Relaxed structures from a DFT study of Ga at the coincidence interface of Mo(110) with Ti-terminated TiN(111)

They can include metastable forms and reference structures, such as a clean host or a free molecule. Learned potentials proposed many of the starting structures, and made any amorphous part.

A periodic cell (GaMo83N39Ti52), relaxed in r2SCAN with the first 40 atoms held:
175
Lattice="7.2762 2.5725 0 -1.819 12.8626 0 1.4082 1.3979 23.1221" pbc="T T T"
N 3.259 3.461 18.85
N 6.189 3.461 18.849
N 0.016 13.747 18.849
N 1.681 6.017 18.855
N 4.643 6.024 18.851
N 7.595 6.029 18.851
N 3.031 8.578 18.867
N 5.992 8.583 18.862
N 7.358 11.148 18.868
N 1.496 11.155 18.86
N 4.421 11.15 18.865
N 2.935 13.741 18.851
N 5.852 13.734 18.855
Ti 1.846 2.611 20.042
Ti 4.768 2.605 20.049
Ti 3.209 5.189 20.025
Ti 6.176 5.189 20.032
Ti 1.546 7.737 20.031
Ti 4.521 7.745 20.024
Ti 7.502 7.755 20.022
Ti 2.92 10.304 20.05
Ti 5.861 10.306 20.041
Ti -0.001 10.304 20.053
Ti 1.472 12.885 20.053
Ti 4.369 12.88 20.054
Ti 5.852 15.462 20.052
Mo 3.229 3.897 22.427
Mo 5.931 3.897 22.409
Mo 2.426 6.517 22.389
Mo 5.132 6.501 22.402
Mo 7.82 6.482 22.423
Mo 1.534 9.121 22.399
Mo 4.26 9.118 22.399
Mo 6.982 9.105 22.392
Mo 0.562 11.66 22.371
Mo 3.323 11.675 22.378
Mo 6.073 11.687 22.39
Mo -0.437 14.193 22.389
Mo 2.311 14.204 22.375
Mo 5.072 14.217 22.37
Mo 0.951 1.245 1.496
Mo 0.051 3.823 1.528
Mo 2.77 3.824 1.516
Mo 5.496 3.819 1.508
Mo 1.889 6.398 1.515
Mo 4.609 6.397 1.521
Mo 0.975 8.975 1.474
Mo 3.71 8.973 1.484
Mo 6.441 8.969 1.493
Mo 0.047 11.544 1.47
Mo 2.78 11.549 1.465
Mo 5.515 11.55 1.472
Mo 1.861 14.108 1.487
Mo 4.593 14.112 1.472
Mo 1.872 2.536 3.731
Mo 4.599 2.541 3.716
Mo 0.96 5.114 3.727
Mo 3.693 5.111 3.732
Mo 6.421 5.113 3.727
Mo 0.048 7.689 3.717
Mo 2.776 7.687 3.717
Mo 5.504 7.688 3.726
Mo -0.857 10.258 3.703
Mo 1.874 10.258 3.703
Mo 4.601 10.256 3.702
Mo 0.958 12.831 3.709
Mo 3.688 12.83 3.711
Mo 5.503 15.402 3.716
Mo 0.959 8.976 5.939
Mo 6.414 8.976 5.949
Mo 0.051 11.549 5.936
Mo 2.779 11.546 5.933
Mo 5.5 11.551 5.939
Mo 4.598 14.121 5.948
Mo 0.959 1.26 5.955
Mo 0.044 3.829 5.962
Mo 2.777 3.828 5.964
Mo 5.514 3.818 5.978
Mo 1.867 6.402 5.955
Mo 4.592 6.401 5.955
Mo 3.678 8.985 5.957
Mo 1.873 14.122 5.952
Mo -0.864 10.246 8.138
Mo 4.582 10.257 8.143
Mo 0.99 12.868 8.137
Mo 1.872 2.55 8.192
Mo 4.606 2.551 8.195
Mo 0.941 5.113 8.188
Mo 3.676 5.113 8.193
Mo 6.407 5.115 8.19
Mo 0.03 7.686 8.153
Mo 2.756 7.688 8.165
Mo 5.482 7.686 8.178
Mo 1.836 10.286 8.185
Mo 3.699 12.837 8.172
Mo 5.548 15.393 8.212
Mo 0.977 1.308 10.39
Mo 2.758 3.817 10.409
Mo 5.506 3.82 10.411
Mo 1.796 6.356 10.383
Mo 4.528 6.368 10.391
Mo 7.269 6.381 10.397
Mo 6.343 8.945 10.389
Mo 0.921 8.954 10.394
Mo 3.637 8.963 10.396
Ga 0.108 11.632 10.391
Mo 2.832 11.571 10.367
Mo 5.509 11.585 10.377
Mo 1.909 14.113 10.403
Mo 4.646 14.159 10.383
Ti 1.805 2.588 12.721
Ti 4.705 2.594 12.728
Ti 0.35 5.173 12.733
Ti 3.274 5.172 12.728
Ti 6.181 5.17 12.725
Ti 4.68 7.743 12.744
Ti 0.061 10.275 12.738
Ti 5.778 15.451 12.705
Ti 1.715 7.739 12.751
Ti 3.039 10.293 12.771
Ti 6.014 10.301 12.759
Ti 1.449 12.883 12.752
Ti 4.368 12.865 12.752
N 3.265 1.73 13.929
N 1.779 4.321 13.917
N 4.698 4.316 13.925
N 7.616 4.308 13.919
N 0.234 6.898 13.915
N 3.184 6.901 13.913
N 6.127 6.899 13.915
N 1.581 9.46 13.927
N 4.548 9.463 13.925
N 0.012 12.018 13.893
N 2.957 12.022 13.941
N 5.907 12.026 13.926
N 4.364 14.593 13.929
Ti 3.224 3.455 15.127
Ti 6.155 3.455 15.123
Ti 1.706 6.039 15.132
Ti 4.643 6.038 15.13
Ti 7.575 6.034 15.129
Ti 0.143 8.603 15.135
Ti 3.094 8.607 15.14
Ti 6.041 8.612 15.135
Ti 1.519 11.168 15.127
Ti 4.472 11.172 15.138
Ti -0.016 13.733 15.114
Ti 2.921 13.738 15.134
Ti 5.866 13.744 15.116
N 1.794 2.594 16.384
N 4.723 2.595 16.387
N 3.2 5.166 16.381
N 6.139 5.168 16.382
N 1.633 7.739 16.39
N 4.584 7.738 16.386
N 7.533 7.737 16.383
N 0.07 10.311 16.395
N 3.013 10.312 16.395
N 5.961 10.312 16.395
N 1.479 12.883 16.391
N 4.414 12.884 16.395
N 5.829 15.456 16.39
Ti 1.749 4.311 17.649
Ti 3.124 6.872 17.644
Ti 6.076 6.878 17.643
Ti 1.564 9.437 17.647
Ti 4.505 9.436 17.647
Ti 7.45 9.439 17.643
Ti 5.905 12.013 17.65
Ti 4.694 4.313 17.65
Ti 7.634 4.313 17.652
Ti 0.049 12.021 17.651
Ti 2.975 12.014 17.652
Ti 1.47 14.601 17.655
Ti 4.399 14.597 17.653

A periodic cell (GaMo83N39Ti52), relaxed in r2SCAN with the first 40 atoms held:
175
Lattice="7.2762 2.5725 0 -1.819 12.8626 0 1.4082 1.3979 23.1221" pbc="T T T"
N 3.259 3.461 18.85
N 6.189 3.461 18.849
N 0.016 13.747 18.849
N 1.681 6.017 18.855
N 4.643 6.024 18.851
N 7.595 6.029 18.851
N 3.031 8.578 18.867
N 5.992 8.583 18.862
N 7.358 11.148 18.868
N 1.496 11.155 18.86
N 4.421 11.15 18.865
N 2.935 13.741 18.851
N 5.852 13.734 18.855
Ti 1.846 2.611 20.042
Ti 4.768 2.605 20.049
Ti 3.209 5.189 20.025
Ti 6.176 5.189 20.032
Ti 1.546 7.737 20.031
Ti 4.521 7.745 20.024
Ti 7.502 7.755 20.022
Ti 2.92 10.304 20.05
Ti 5.861 10.306 20.041
Ti -0.001 10.304 20.053
Ti 1.472 12.885 20.053
Ti 4.369 12.88 20.054
Ti 5.852 15.462 20.052
Mo 3.229 3.897 22.427
Mo 5.931 3.897 22.409
Mo 2.426 6.517 22.389
Mo 5.132 6.501 22.402
Mo 7.82 6.482 22.423
Mo 1.534 9.121 22.399
Mo 4.26 9.118 22.399
Mo 6.982 9.105 22.392
Mo 0.562 11.66 22.371
Mo 3.323 11.675 22.378
Mo 6.073 11.687 22.39
Mo -0.437 14.193 22.389
Mo 2.311 14.204 22.375
Mo 5.072 14.217 22.37
Mo 0.941 1.238 1.494
Mo 0.042 3.818 1.527
Mo 2.762 3.815 1.517
Mo 5.486 3.815 1.509
Mo 1.879 6.39 1.513
Mo 4.599 6.39 1.522
Mo 0.967 8.968 1.473
Mo 3.7 8.967 1.484
Mo 6.428 8.964 1.493
Mo 0.038 11.538 1.47
Mo 2.772 11.542 1.466
Mo 5.508 11.544 1.472
Mo 1.852 14.101 1.488
Mo 4.581 14.107 1.473
Mo 1.852 2.529 3.728
Mo 4.578 2.529 3.721
Mo 0.94 5.1 3.724
Mo 3.672 5.103 3.734
Mo 6.402 5.098 3.728
Mo 0.035 7.676 3.719
Mo 2.758 7.676 3.719
Mo 5.489 7.675 3.726
Mo -0.873 10.249 3.699
Mo 1.856 10.249 3.705
Mo 4.584 10.249 3.708
Mo 0.941 12.82 3.706
Mo 3.674 12.818 3.706
Mo 5.487 15.392 3.716
Mo 0.929 8.961 5.937
Mo 3.659 8.958 5.936
Mo 2.746 11.532 5.94
Mo 5.479 11.531 5.937
Mo 4.573 14.104 5.947
Mo 0.935 1.242 5.957
Mo 0.013 3.825 5.975
Mo 2.747 3.816 5.967
Mo 5.481 3.815 5.963
Mo 1.838 6.387 5.952
Mo 4.568 6.385 5.955
Mo 6.39 8.961 5.95
Mo 0.029 11.525 5.953
Mo 1.847 14.104 5.953
Mo 2.703 7.647 8.148
Mo 4.551 10.25 8.148
Mo 6.387 12.823 8.141
Mo 1.841 2.526 8.196
Mo 4.572 2.531 8.191
Mo 0.907 5.097 8.198
Mo 3.643 5.086 8.189
Mo 6.387 5.095 8.193
Mo -0.012 7.673 8.159
Mo 5.419 7.683 8.2
Mo 1.861 10.222 8.18
Mo 0.931 12.827 8.165
Mo 3.67 12.827 8.157
Mo 5.485 15.4 8.179
Mo 0.979 1.267 10.408
Mo 2.726 3.816 10.412
Mo 5.499 3.819 10.41
Mo 4.511 6.335 10.372
Mo 1.773 6.382 10.394
Mo 7.251 6.382 10.403
Mo 0.781 8.941 10.383
Ga 3.528 8.902 10.439
Mo 6.304 8.914 10.388
Mo 5.391 11.495 10.398
Mo 0.046 11.564 10.356
Mo 2.712 11.575 10.36
Mo 1.907 14.142 10.394
Mo 4.638 14.137 10.374
Ti 1.808 2.595 12.726
Ti 4.703 2.59 12.729
Ti 0.366 5.176 12.733
Ti 3.281 5.178 12.724
Ti 6.189 5.168 12.726
Ti 4.705 7.737 12.72
Ti 1.429 12.876 12.735
Ti 5.788 15.446 12.729
Ti 1.726 7.744 12.758
Ti 0.076 10.298 12.753
Ti 3.055 10.319 12.755
Ti 6.061 10.321 12.776
Ti 4.381 12.869 12.751
N 3.261 1.733 13.932
N 1.785 4.324 13.92
N 4.704 4.318 13.923
N 7.619 4.312 13.928
N 0.254 6.899 13.919
N 3.198 6.902 13.912
N 6.133 6.902 13.91
N 1.603 9.468 13.918
N 4.574 9.475 13.897
N 0.021 12.021 13.93
N 2.961 12.021 13.928
N 5.916 12.034 13.931
N 4.366 14.592 13.932
Ti 3.228 3.461 15.126
Ti 6.154 3.454 15.125
Ti 1.714 6.044 15.132
Ti 4.65 6.041 15.126
Ti 7.579 6.037 15.13
Ti 0.165 8.611 15.14
Ti 3.11 8.617 15.125
Ti 6.042 8.614 15.122
Ti 1.531 11.171 15.13
Ti 4.48 11.17 15.133
Ti -0.013 13.742 15.126
Ti 2.919 13.739 15.126
Ti 5.861 13.737 15.13
N 1.796 2.598 16.386
N 4.724 2.596 16.388
N 3.206 5.169 16.381
N 6.141 5.169 16.382
N 1.644 7.742 16.388
N 4.591 7.742 16.38
N 7.538 7.742 16.381
N 0.075 10.313 16.399
N 3.02 10.31 16.393
N 5.969 10.313 16.392
N 1.483 12.883 16.395
N 4.415 12.883 16.396
N 5.831 15.458 16.392
Ti 1.752 4.309 17.65
Ti 3.125 6.875 17.64
Ti 6.078 6.881 17.642
Ti 1.567 9.437 17.646
Ti 4.506 9.437 17.645
Ti 7.452 9.44 17.643
Ti 4.696 4.313 17.652
Ti 7.633 4.315 17.654
Ti 0.051 12.02 17.654
Ti 2.979 12.015 17.651
Ti 5.907 12.014 17.652
Ti 1.471 14.602 17.655
Ti 4.4 14.598 17.654

A periodic cell (GaMo83N39Ti52), relaxed in r2SCAN with the first 40 atoms held:
175
Lattice="7.2762 2.5725 0 -1.819 12.8626 0 1.4082 1.3979 23.1221" pbc="T T T"
N 3.259 3.461 18.85
N 6.189 3.461 18.849
N 0.016 13.747 18.849
N 1.681 6.017 18.855
N 4.643 6.024 18.851
N 7.595 6.029 18.851
N 3.031 8.578 18.867
N 5.992 8.583 18.862
N 7.358 11.148 18.868
N 1.496 11.155 18.86
N 4.421 11.15 18.865
N 2.935 13.741 18.851
N 5.852 13.734 18.855
Ti 1.846 2.611 20.042
Ti 4.768 2.605 20.049
Ti 3.209 5.189 20.025
Ti 6.176 5.189 20.032
Ti 1.546 7.737 20.031
Ti 4.521 7.745 20.024
Ti 7.502 7.755 20.022
Ti 2.92 10.304 20.05
Ti 5.861 10.306 20.041
Ti -0.001 10.304 20.053
Ti 1.472 12.885 20.053
Ti 4.369 12.88 20.054
Ti 5.852 15.462 20.052
Mo 3.229 3.897 22.427
Mo 5.931 3.897 22.409
Mo 2.426 6.517 22.389
Mo 5.132 6.501 22.402
Mo 7.82 6.482 22.423
Mo 1.534 9.121 22.399
Mo 4.26 9.118 22.399
Mo 6.982 9.105 22.392
Mo 0.562 11.66 22.371
Mo 3.323 11.675 22.378
Mo 6.073 11.687 22.39
Mo -0.437 14.193 22.389
Mo 2.311 14.204 22.375
Mo 5.072 14.217 22.37
Mo 0.947 1.244 1.496
Mo 0.052 3.822 1.525
Mo 2.772 3.818 1.522
Mo 5.496 3.821 1.502
Mo 1.89 6.394 1.51
Mo 4.611 6.394 1.524
Mo 0.974 8.975 1.478
Mo 3.709 8.969 1.48
Mo 6.439 8.968 1.496
Mo 0.046 11.541 1.471
Mo 2.782 11.544 1.466
Mo 5.516 11.544 1.464
Mo 1.859 14.105 1.487
Mo 4.591 14.11 1.48
Mo 1.866 2.533 3.725
Mo 4.597 2.534 3.722
Mo 0.958 5.106 3.73
Mo 3.69 5.104 3.733
Mo 6.425 5.097 3.74
Mo 0.052 7.683 3.712
Mo 2.778 7.682 3.718
Mo 5.506 7.681 3.721
Mo -0.859 10.254 3.704
Mo 1.876 10.252 3.699
Mo 4.595 10.261 3.715
Mo 0.956 12.826 3.698
Mo 3.691 12.826 3.699
Mo 5.498 15.397 3.714
Mo 0.953 8.965 5.934
Mo 3.692 8.963 5.936
Mo 0.038 11.529 5.912
Mo 5.502 11.538 5.929
Mo 1.88 14.126 5.92
Mo 4.597 14.113 5.938
Mo 0.979 1.235 5.988
Mo 0.037 3.821 5.958
Mo 2.776 3.824 5.962
Mo 5.502 3.822 5.96
Mo 1.864 6.392 5.957
Mo 4.591 6.394 5.961
Mo 6.414 8.964 5.951
Mo 2.755 11.554 5.959
Mo 1.878 10.23 8.132
Mo -0.838 10.281 8.146
Mo 4.588 10.262 8.139
Mo 3.731 12.826 8.146
Mo 4.577 2.508 8.19
Mo 1.847 2.565 8.189
Mo 0.936 5.102 8.188
Mo 3.679 5.097 8.194
Mo 6.398 5.091 8.201
Mo 0.017 7.686 8.154
Mo 2.747 7.679 8.165
Mo 5.479 7.678 8.181
Ga 0.973 12.846 8.173
Mo 5.477 15.404 8.182
Mo 2.749 11.589 10.305
Mo 1.031 1.247 10.38
Mo 2.755 3.811 10.41
Mo 5.521 3.829 10.419
Mo 1.787 6.35 10.381
Mo 4.524 6.358 10.389
Mo 7.271 6.369 10.407
Mo 3.605 8.939 10.392
Mo 6.333 8.931 10.383
Mo 0.876 8.957 10.397
Mo 0.057 11.544 10.376
Mo 5.451 11.536 10.394
Mo 1.952 14.15 10.411
Mo 4.665 14.146 10.382
Ti 1.809 2.598 12.726
Ti 4.71 2.597 12.733
Ti 0.351 5.175 12.734
Ti 3.279 5.176 12.728
Ti 6.191 5.171 12.724
Ti 4.684 7.748 12.741
Ti 3.04 10.301 12.734
Ti 1.427 12.882 12.732
Ti 4.371 12.865 12.743
Ti 5.788 15.449 12.726
Ti 1.72 7.744 12.752
Ti 0.058 10.287 12.768
Ti 6.021 10.305 12.763
N 3.26 1.737 13.928
N 1.781 4.325 13.918
N 4.7 4.323 13.925
N 7.62 4.313 13.925
N 0.239 6.901 13.915
N 3.189 6.905 13.911
N 6.127 6.904 13.914
N 1.591 9.463 13.923
N 4.548 9.47 13.915
N 0.016 12.02 13.926
N 2.952 12.024 13.92
N 5.901 12.027 13.932
N 4.365 14.592 13.928
Ti 3.227 3.461 15.13
Ti 6.155 3.457 15.125
Ti 1.708 6.043 15.132
Ti 4.645 6.042 15.13
Ti 7.575 6.037 15.128
Ti 0.146 8.606 15.14
Ti 3.095 8.615 15.132
Ti 6.044 8.616 15.136
Ti 1.523 11.17 15.129
Ti 4.469 11.173 15.134
Ti -0.014 13.74 15.124
Ti 2.917 13.74 15.124
Ti 5.854 13.742 15.131
N 1.795 2.598 16.385
N 4.723 2.596 16.388
N 3.202 5.169 16.382
N 6.139 5.17 16.382
N 1.636 7.741 16.39
N 4.585 7.742 16.385
N 7.534 7.741 16.383
N 0.072 10.312 16.398
N 3.013 10.312 16.395
N 5.96 10.313 16.394
N 1.48 12.884 16.393
N 4.41 12.883 16.395
N 5.83 15.458 16.391
Ti 1.749 4.312 17.648
Ti 3.124 6.874 17.642
Ti 6.077 6.879 17.643
Ti 1.565 9.437 17.648
Ti 4.504 9.437 17.645
Ti 7.45 9.441 17.644
Ti 2.975 12.016 17.65
Ti 5.906 12.012 17.649
Ti 4.695 4.313 17.651
Ti 7.633 4.313 17.653
Ti 0.049 12.02 17.653
Ti 1.471 14.602 17.655
Ti 4.399 14.597 17.654

A periodic cell (GaMo83N39Ti52), relaxed in r2SCAN with the first 40 atoms held:
175
Lattice="7.2762 2.5725 0 -1.819 12.8626 0 1.4082 1.3979 23.1221" pbc="T T T"
N 3.259 3.461 18.85
N 6.189 3.461 18.849
N 0.016 13.747 18.849
N 1.681 6.017 18.855
N 4.643 6.024 18.851
N 7.595 6.029 18.851
N 3.031 8.578 18.867
N 5.992 8.583 18.862
N 7.358 11.148 18.868
N 1.496 11.155 18.86
N 4.421 11.15 18.865
N 2.935 13.741 18.851
N 5.852 13.734 18.855
Ti 1.846 2.611 20.042
Ti 4.768 2.605 20.049
Ti 3.209 5.189 20.025
Ti 6.176 5.189 20.032
Ti 1.546 7.737 20.031
Ti 4.521 7.745 20.024
Ti 7.502 7.755 20.022
Ti 2.92 10.304 20.05
Ti 5.861 10.306 20.041
Ti -0.001 10.304 20.053
Ti 1.472 12.885 20.053
Ti 4.369 12.88 20.054
Ti 5.852 15.462 20.052
Mo 3.229 3.897 22.427
Mo 5.931 3.897 22.409
Mo 2.426 6.517 22.389
Mo 5.132 6.501 22.402
Mo 7.82 6.482 22.423
Mo 1.534 9.121 22.399
Mo 4.26 9.118 22.399
Mo 6.982 9.105 22.392
Mo 0.562 11.66 22.371
Mo 3.323 11.675 22.378
Mo 6.073 11.687 22.39
Mo -0.437 14.193 22.389
Mo 2.311 14.204 22.375
Mo 5.072 14.217 22.37
Mo 0.968 1.248 1.495
Mo 0.071 3.827 1.529
Mo 2.791 3.825 1.516
Mo 5.516 3.821 1.509
Mo 1.91 6.399 1.511
Mo 4.63 6.399 1.52
Mo 0.992 8.98 1.472
Mo 3.727 8.976 1.484
Mo 6.459 8.973 1.493
Mo 0.066 11.547 1.472
Mo 2.8 11.55 1.465
Mo 5.534 11.552 1.471
Mo 1.879 14.11 1.488
Mo 4.61 14.115 1.476
Mo 1.907 2.539 3.73
Mo 4.63 2.542 3.721
Mo 0.993 5.115 3.725
Mo 3.725 5.114 3.732
Mo 6.455 5.112 3.731
Mo 0.087 7.689 3.712
Mo 2.811 7.687 3.712
Mo 5.538 7.692 3.726
Mo -0.821 10.262 3.703
Mo 1.908 10.261 3.709
Mo 4.636 10.262 3.707
Mo 0.992 12.835 3.706
Mo 3.722 12.834 3.707
Mo 5.539 15.403 3.721
Mo 1.009 8.981 5.934
Mo 3.735 8.982 5.942
Mo 6.47 8.978 5.946
Mo 0.105 11.555 5.943
Mo 2.826 11.556 5.941
Mo 5.556 11.556 5.93
Mo 4.65 14.127 5.947
Mo 1.014 1.26 5.964
Mo 0.096 3.834 5.961
Mo 2.825 3.833 5.962
Mo 5.554 3.833 5.966
Mo 1.911 6.414 5.963
Mo 4.644 6.406 5.956
Mo 1.933 14.113 5.971
Mo -0.764 10.3 8.13
Mo 4.654 10.254 8.133
Mo 1.933 2.547 8.197
Mo 4.662 2.55 8.19
Mo 1.008 5.115 8.18
Mo 3.736 5.112 8.193
Mo 6.472 5.117 8.197
Mo 0.07 7.715 8.179
Mo 2.821 7.691 8.151
Mo 5.546 7.687 8.171
Mo 1.946 10.268 8.156
Mo 1.04 12.846 8.188
Mo 3.803 12.828 8.198
Mo 5.585 15.426 8.185
Mo 1.07 1.274 10.413
Mo 2.815 3.817 10.408
Mo 5.573 3.835 10.411
Mo 1.884 6.378 10.381
Mo 4.595 6.374 10.387
Mo 7.339 6.371 10.394
Mo 6.45 8.938 10.383
Mo 1.073 8.988 10.378
Mo 3.74 8.995 10.4
Mo 0.19 11.568 10.382
Mo 2.904 11.588 10.372
Ga 5.635 11.618 10.39
Mo 2.003 14.136 10.406
Mo 4.737 14.192 10.371
Ti 1.809 2.599 12.728
Ti 4.702 2.599 12.728
Ti 0.329 5.176 12.733
Ti 3.266 5.18 12.73
Ti 6.183 5.176 12.728
Ti 5.955 10.287 12.739
Ti 1.414 12.884 12.739
Ti 4.317 12.881 12.708
Ti 5.784 15.453 12.725
Ti 1.667 7.74 12.756
Ti 4.646 7.747 12.75
Ti 0.024 10.309 12.757
Ti 2.965 10.29 12.776
N 3.249 1.74 13.933
N 1.766 4.332 13.916
N 4.692 4.324 13.921
N 7.611 4.316 13.926
N 0.192 6.904 13.909
N 3.16 6.904 13.915
N 6.108 6.906 13.911
N 1.547 9.458 13.941
N 4.51 9.467 13.921
N 0.001 12.021 13.935
N 2.929 12.024 13.933
N 5.865 12.029 13.889
N 4.348 14.594 13.925
Ti 3.216 3.466 15.128
Ti 6.143 3.461 15.128
Ti 1.687 6.045 15.13
Ti 4.631 6.043 15.13
Ti 7.563 6.04 15.127
Ti 0.112 8.605 15.127
Ti 3.074 8.608 15.141
Ti 6.019 8.615 15.131
Ti 1.499 11.17 15.138
Ti 4.45 11.177 15.123
Ti -0.029 13.744 15.129
Ti 2.902 13.743 15.124
Ti 5.831 13.732 15.114
N 1.787 2.599 16.384
N 4.715 2.598 16.386
N 3.189 5.172 16.381
N 6.131 5.17 16.382
N 1.617 7.742 16.389
N 4.571 7.742 16.387
N 7.521 7.743 16.382
N 0.055 10.31 16.395
N 3.001 10.313 16.397
N 5.942 10.313 16.391
N 1.471 12.885 16.395
N 4.4 12.882 16.394
N 5.821 15.457 16.39
Ti 1.746 4.311 17.648
Ti 3.119 6.872 17.643
Ti 6.072 6.879 17.642
Ti 1.557 9.436 17.649
Ti 4.498 9.438 17.648
Ti 7.443 9.441 17.642
Ti 5.9 12.013 17.648
Ti 4.691 4.314 17.651
Ti 7.629 4.316 17.655
Ti 0.043 12.02 17.653
Ti 2.971 12.016 17.651
Ti 1.467 14.603 17.655
Ti 4.396 14.598 17.651

A slab (GaMo83N39Ti52, net moment 8.1 μB), relaxed in r2SCAN with the first 40 atoms held:
175
Lattice="7.2762 2.5725 0 -1.819 12.8626 0 0 0 33.65" pbc="T T F"
N 1.835 0.884 12.577
N 0.319 3.456 12.578
N 3.259 3.461 12.578
N 6.189 3.461 12.577
N 1.681 6.017 12.583
N 4.643 6.024 12.578
N 0.082 8.575 12.595
N 3.031 8.578 12.595
N 5.992 8.583 12.59
N -1.424 11.161 12.583
N 1.496 11.155 12.588
N 4.421 11.15 12.592
N 2.935 13.741 12.579
Ti 1.846 2.611 13.77
Ti 4.768 2.605 13.777
Ti 0.226 5.182 13.75
Ti 3.209 5.189 13.752
Ti 6.176 5.189 13.76
Ti 1.546 7.737 13.759
Ti 4.521 7.745 13.751
Ti -0.001 10.304 13.781
Ti 2.92 10.304 13.777
Ti 5.861 10.306 13.769
Ti -1.424 12.889 13.78
Ti 1.472 12.885 13.781
Ti 4.369 12.88 13.781
Mo 1.382 1.33 16.116
Mo 5.931 3.897 16.137
Mo -0.294 6.532 16.12
Mo 2.426 6.517 16.117
Mo 5.132 6.501 16.129
Mo -1.203 9.114 16.118
Mo 1.534 9.121 16.127
Mo 4.26 9.118 16.127
Mo 0.562 11.66 16.099
Mo 3.323 11.675 16.106
Mo 2.311 14.204 16.103
Mo 5.072 14.217 16.098
Mo 0.544 3.909 16.151
Mo 3.229 3.897 16.155
Ti 1.795 2.604 6.501
Ti 4.732 2.603 6.501
Ti 0.252 5.179 6.5
Ti 3.193 5.178 6.5
Ti 6.132 5.177 6.5
Ti 1.647 7.751 6.501
Ti 4.588 7.751 6.5
Ti 0.105 10.322 6.503
Ti 3.043 10.323 6.503
Ti 5.983 10.323 6.502
Ti -1.427 12.893 6.502
Ti 1.509 12.894 6.502
Ti 4.445 12.894 6.503
N 0.342 1.745 7.636
N 3.278 1.745 7.637
N 1.742 4.319 7.634
N 4.68 4.319 7.635
N 0.196 6.888 7.636
N 3.137 6.89 7.635
N 6.078 6.891 7.634
N 1.591 9.459 7.639
N 4.531 9.46 7.638
N 0.055 12.032 7.64
N 2.991 12.032 7.641
N 5.929 12.031 7.64
N 4.395 14.606 7.639
Ti 1.824 0.884 8.855
Ti 0.289 3.459 8.851
Ti 3.228 3.459 8.852
Ti 6.165 3.458 8.854
Ti 1.683 6.029 8.853
Ti 4.625 6.031 8.851
Ti 0.136 8.598 8.857
Ti 3.076 8.599 8.856
Ti 6.017 8.601 8.854
Ti -1.401 11.171 8.857
Ti 1.536 11.17 8.858
Ti 4.473 11.169 8.858
Ti 2.94 13.745 8.857
N 1.789 2.6 10.114
N 4.723 2.6 10.116
N 0.242 5.168 10.114
N 3.186 5.169 10.113
N 6.127 5.171 10.113
N 1.625 7.738 10.119
N 4.571 7.739 10.116
N 0.08 10.311 10.122
N 3.017 10.31 10.122
N 5.958 10.31 10.121
N -1.441 12.889 10.118
N 1.49 12.887 10.12
N 4.422 12.885 10.121
Ti 0.354 1.743 11.386
Ti 3.289 1.742 11.387
Ti 1.744 4.309 11.38
Ti 4.69 4.313 11.383
Ti 0.168 6.869 11.377
Ti 3.118 6.873 11.375
Ti 6.07 6.878 11.377
Ti 1.562 9.44 11.381
Ti 4.5 9.439 11.379
Ti 0.05 12.024 11.384
Ti 2.976 12.02 11.382
Ti 5.905 12.016 11.382
Ti 4.4 14.601 11.385
Mo 2.364 2.641 18.341
Mo 5.094 2.641 18.333
Mo 0.58 7.795 18.339
Mo -0.346 10.375 18.32
Mo 2.389 10.374 18.323
Mo 5.125 10.373 18.334
Mo -1.27 12.934 18.32
Mo 1.461 12.94 18.318
Mo 4.194 12.946 18.314
Mo -0.368 2.644 18.354
Mo 1.465 5.222 18.374
Mo 4.183 5.223 18.36
Mo 3.304 7.798 18.361
Mo 6.024 7.797 18.366
Mo -1.255 9.079 20.549
Mo 1.462 1.36 20.562
Mo 0.562 3.934 20.57
Mo 3.29 3.928 20.573
Mo 6.013 3.935 20.558
Mo -0.352 6.513 20.57
Mo 2.378 6.511 20.572
Mo 5.109 6.507 20.573
Mo 1.468 9.088 20.564
Mo 4.197 9.084 20.563
Mo 0.562 11.653 20.556
Mo 3.293 11.653 20.555
Mo 2.373 14.222 20.56
Mo 5.105 14.224 20.561
Mo -0.352 2.641 22.809
Mo 2.373 2.649 22.794
Mo 5.103 2.643 22.8
Mo 1.468 5.222 22.799
Mo 4.196 5.219 22.803
Mo 0.563 7.8 22.799
Mo 3.29 7.797 22.798
Mo 6.018 7.796 22.795
Mo -0.345 10.373 22.795
Mo 2.385 10.368 22.788
Mo 5.11 10.377 22.804
Mo -1.265 12.939 22.789
Mo 1.469 12.939 22.78
Mo 4.204 12.939 22.786
Mo 0.551 3.935 25.034
Mo 3.281 3.933 25.041
Mo 6.011 3.926 25.035
Mo -0.347 6.511 25.035
Mo 2.378 6.509 25.045
Mo 5.104 6.507 25.037
Mo -1.253 9.091 25.032
Mo 1.477 9.085 25.038
Mo 4.207 9.083 25.032
Mo 0.552 11.643 25.001
Mo 3.267 11.678 25.049
Mo 2.389 14.236 25.002
Mo 5.108 14.226 25.032
Mo 1.492 1.339 25.051
Mo 2.328 2.658 27.139
Mo 2.431 10.361 27.138
Mo 4.24 12.913 27.142
Mo -1.301 12.966 27.143
Mo 5.075 2.585 27.169
Mo 1.465 5.236 27.165
Mo 4.2 5.199 27.156
Mo 6.902 5.212 27.156
Mo 0.559 7.821 27.155
Mo 3.293 7.785 27.165
Mo 6.017 7.796 27.162
Mo -0.316 10.432 27.168
Mo 5.134 10.38 27.155
Ga 1.47 12.94 27.391
